With RPBE, we obtain for the Ag impurity in the coherent twin boundary (Σ3 [1-10](111) symmetric tilt) of FCC Cu (solute coverage of 1.51 nm⁻²) (remark: the same calculation in r2SCAN missed its lab check; the solute's site lies off the boundary plane) a strongest-binding-site segregation energy, relative to the most stable site in bulk Cu (negative if bound) of 0.00 eV.